At the DFT-LDA level, the (112) tetragonal Sc2PdAl8 surface in No. 123 shows a surface energy γ of 1.53 J/m2.
At the r²SCAN level, the (01-12) eta-Hf3N2 surface shows a surface energy γ of 2.47 J/m2.